Computed values

Crystal  Case  Theory  Remark  Result
the gas-phase dissociative electron attachment e⁻ + WOCl4(AsH3) → WCl4(AsH3) + O⁻  -  r²SCAN-D4//ωB97X-D3(BJ)  not checked against measurements  E_th (thermochemical, 0 K) 4.60 eV
fluorine substituting for oxygen in amorphous indium gallium zinc oxide (In:Ga:Zn = 2:1:1)  oxygen site, original nearest neighbors: Ga 1.79 Å, Zn 1.93 Å, In 2.08 Å  HISS  a learned potential made the glass; not checked against measurements; one site in one model  reaction energy for filling the oxygen vacancy with ½F2 (charge state 0 → +1, Fermi level at the CBM, negative if favorable) -4.76 eV; reaction energy for filling the oxygen vacancy with ½F2 (charge state +2 → +1, Fermi level at the CBM, negative if favorable) -5.72 eV
a free-standing (100) film of 5 cation layers cut from θ (C2/m) Al2O3  indexed on a 11.8 × 2.9 × 5.6 Å cell, bare  r²SCAN+rVV10  not checked against measurements  surface stress f_xx (x along the 2.90 Å cell edge, tensile > 0) 2.21 N/m; surface stress ⊥ 2.90 Å cell edge (+ tensile, − compressive) 3.79 N/m; absolute off-diagonal component of the surface stress tensor, with one axis along the 2.90 Å cell edge 0.00 N/m
aqueous reaction in which H3PO4 breaks the Sn-O bond of the Sn(OH)3-OSn(OH)2CH3 cluster (a model for a tin-oxo metal oxide resist)  3 extra explicit H2O, [etchant] = 1 M, incoming ligand coordinates to the metal first  ωB97M-V/C-PCM//B3LYP-D4  this method missed its lab check; rough, as its top isn't a saddle; the metal has fewer neighbors than in many solids, so may react far more easily than its film; the metal may hold too few waters; ωB97M-V's barriers on metals are below measured ones; forms with a further bridge, which can be much lower, were left out  Gibbs energy of activation at 25 °C taken as the largest increase from the reactants or any preceding minimum 58.9 kJ mol⁻¹; decadic logarithm of the Eyring–Polanyi rate per bond in s⁻¹ at 25 °C with etchant at 1 mol dm⁻³ 2.5